Calculations on a neutral S vacancy (site 1 of 3) in a sheet of V2Sn2S3Se5 (36-atom cell) with r²SCAN yield a net spin moment of the cell of 8 μB and a largest spin moment on one atom of 1.585 μB.

With PBEsol+D3, we obtain for a neutral missing Al atom (v_Al) (site 1 of 4) in Al₄Ga₃P₆As [Cm] (periodic cell with 28 atoms) (remark: doubtful) a net spin moment of the cell of 1.062 μB.

Calculations on Zr replacing Hf (Zr_Hf) in Ga₂CuIr₂FeHf₂ [P4̄m2] (Zr doping level: 25%) with LDA (remark: doubtful: the cells may differ in a second way, such as a distortion that only some of them made, so their differences needn't come from the stated change) yield a net spin moment of the cell of 1.003 μB and a largest spin moment on one atom of 0.592 μB.

Calculations on a neutral missing As atom (v_As) (site 6 of 6) in Al₅Ga₃As₈ [Cm] (periodic cell with 32 atoms) with HSEsol (remark: doubtful) yield a net spin moment of the cell of 0.500 μB and a largest spin moment on one atom of 0.051 μB.

With r²SCAN, we obtain for Hg replacing Li (Hg_Li) in lithium hexafluoroantimonate [R3̄] (substituted fraction x = 1/4) a net spin moment of the cell of 1 μB and a largest spin moment on one atom of 0.379 μB.

With MS1, we obtain for Al replacing Sn (Al_Sn) in Sn₂HgSr₄ [R3̄m] (substituted fraction x = 1/8) (remark: doubtful) a net spin moment of the cell of 1 μB and a largest spin moment on one atom of 0.065 μB.

With r²SCAN+D3(BJ), we obtain for a neutral H vacancy in SrH2S2 [P-3m1] (45-atom cell) a net spin moment of the cell of 1 μB.

Calculations on a neutral missing Hf atom (v_Hf) in TiZrHf₂O₈ [P4̄2m] (periodic cell with 24 atoms) with r²SCAN yield a net spin moment of the cell of 4 μB and a largest spin moment on one atom of 0.537 μB.

Calculations on Bi replacing Li (Bi_Li) (site 2 of 2) in Föppl-structure lithium peroxide (substituted fraction x = 1/16) with r²SCAN (remark: doubtful: the moment doesn't fit the electron count, so bands are partly filled on this k-mesh) yield a net spin moment of the cell of 0.713 μB and a largest spin moment on one atom of 0.407 μB.

Calculations on Mg replacing Ag (Mg_Ag) in AgNa₂SbCl₆ [R3] (substituted fraction x = 1/4) with r²SCAN yield a net spin moment of the cell of 1 μB and a largest spin moment on one atom of 0.149 μB.

Calculations on a neutral missing Sr atom (v_Sr) in double perovskite ReCoSr₂O₆ (periodic cell with 30 atoms) with PBEsol yield a net spin moment of the cell of 8 μB and a largest spin moment on one atom of 2.499 μB.

Calculations on N substituting for O in MgSeO4 [I-4] (1 in 16) with r²SCAN yield a net spin moment of the cell of 1 μB and a largest spin moment on one atom of 0.636 μB.

With PBEsol, we obtain for a neutral missing Sn atom (v_Sn) in SnCaN₂ [R3̄m] (periodic cell with 28 atoms) a net spin moment of the cell of 3.99 μB and a largest spin moment on one atom of 0.361 μB.

With r²SCAN, we obtain for Bi replacing Cd (Bi_Cd) in chalcopyrite cadmium silicon phosphide (substituted fraction x = 1/10) a net spin moment of the cell of 0.926 μB and a largest spin moment on one atom of 0.188 μB.

With r²SCAN, we obtain for Mn replacing Si (Mn_Si) in magnesium orthosilicate [Fd3̄m] (substituted fraction x = 1/8) a net spin moment of the cell of 3 μB and a largest spin moment on one atom of 2.563 μB.

Calculations on Ge replacing P (Ge_P) (site 1 of 2) in Sn₂Mg₂P₃As [C2] (substituted fraction x = 1/12) with PBEsol (remark: doubtful) yield a net spin moment of the cell of 0.111 μB and a largest spin moment on one atom of 0.033 μB.